Computed values

- PdPtSbAs in #156: PET-MAD-S 1.6 (machine-learned potential) bulk modulus 110 GPa